Crystal, Symmetry, Theory, Formation energy [eV/atom]
SrTi2HfO6, "R32, #155", GGA-PBE, -2.9